Calculated properties

At the HSE level, the ordered Cd₀.₈Hg₀.₂Se(112̄0) surface [R3m] (4.3 Å film) shows a computed band gap of 2.5 eV.
At the vdW-DF level, Nb₃W₃PtAl [R3] shows a computed band gap of 0.0 eV.
At the r²SCAN level, ordered Pb₄MgTe₀.₅S₂.₅Se₂ [Amm2] shows a computed band gap of 0.8 eV.
At the GGA-PBEsol level, Sc4AsPSe2 [P2/m] shows a computed band gap of 0.0 eV.
At the PBEsol+U level, a (100)-cut slab of La₂Rh₂Pd (about 9 Å thick (on the ordered crystal's own axes)) shows a computed band gap of 0.0 eV.
At the HSE level, the (100) surface of SrCuNiF6 [C2] (5.4 Å film) (remark: doubtful: two programs disagree under PBEsol) shows a computed band gap of 4.5 eV.
At the r2SCAN+SOC level, the TiTaPtAl₃(110) surface [Amm2] (8.2 Å film) shows a computed band gap of 0.0 eV.
According to PBEsol+SOC, MnFe2Ga [Immm] has a computed band gap of 0.0 eV.
At the HSE level, the HgTlCl(100) surface [P4/nmm] (10.9 Å film) shows a computed band gap of 1.4 eV.
According to HSE12, the Sc₂HfRu₃(101) surface [P4/mmm] (12.1 Å film) has a computed band gap of 0.0 eV.
According to BLYP, a (100)-cut slab of TaNb₂W₂Mo (about 10 Å thick (on the ordered crystal's own axes)) has a computed band gap of 0.0 eV.
According to evGW0@r2SCAN, Ca₂ScAgTe₄ [P2/m] has a computed band gap of 1.6 eV.
According to PBE0, MgZn₂Cd₃S₂Se₄ [Cm] has a computed band gap of 2.7 eV.
At the HSEsol+SOC level, the BaSrIrGa(112̄0) surface [R3m] (8.7 Å film) shows a computed band gap of 0.0 eV.
At the r²SCAN level, the (100) surface of Sr2Ti2AsSbOF2 [I4mm] (4.0 Å film) (remark: doubtful: the gap is so narrow that the bands may be crossed or inverted) shows a computed band gap of 0.0 eV.
At the HSE level, BaPdO₃ [C2/m] shows a computed band gap of 3.3 eV.
According to PBEsol+D4, Ba3SiS5 [P-43m] has a computed band gap of 2.7 eV.
According to HSE, Ag₃Ga₂AlSeS₅ [P1] has a computed band gap of 2.4 eV.
According to HISS, W₂CoNi [C2/m] has a computed band gap of 0.0 eV.
According to optB88-vdW, the ordered In₀.₂₅Ga₀.₂₅Al₀.₅P(100) surface [I4̄2m] (13.9 Å film) has a computed band gap of 1.2 eV.
According to GGA-PBEsol, the YAgS₂(110) surface [C2/m] (11.5 Å film) has a computed band gap of 2.1 eV.
According to HSE, the (100) surface of CsAuH3 [I4/mmm] (12.5 Å film) has a computed band gap of 4.1 eV.
At the GGA-PBEsol level, the RhCoNiAl₃(110) surface [P4mm] (4.1 Å film) shows a computed band gap of 0.0 eV.
According to HSE, the (100) surface of Fe5Ga [C2/m] (10.3 Å film) has a computed band gap of 0.0 eV.
According to HSE, TiMo₄ [R3̄m] has a computed band gap of 0.0 eV.
At the HISS level, the corundum-type Ga₂O₃(112̄0) surface (5.0 Å film) shows a computed band gap of 4.2 eV. Experimentally, bulk Ga2O3 (α, corundum, R-3c) has a band gap of 5.1 eV.
According to GGA-PBEsol, PtAu [Cmmm] has a computed band gap of 0.0 eV. When Au0.5Pt0.5 (alloy) is measured, the band gap is 0 eV (metallic, no gap).
At the DFT-LDA level, the (010) surface of Ba2SeTe [Pmmn] (13.5 Å film) shows a computed band gap of 2.0 eV.
At the HISS level, the Rb₂MnHgCl₆(100) surface [Fm3̄m] (10.8 Å film) (remark: not the ground state) shows a computed band gap of 2.5 eV.
According to r²SCAN, the Ti₃Nb(010) surface [Amm2] (6.3 Å film) has a computed band gap of 0.0 eV. Experiment gives bulk Ti3Nb (phase not stated) a band gap of 0 eV (a metal, no gap).
At the DD-RSH-CAM level, ordered KFeAl₀.₅Ga₀.₅H₆ [C2] shows a computed band gap of 4.8 eV.
At the HSE level, RuIr₂NiAl₄ [P4mm] shows a computed band gap of 0.0 eV.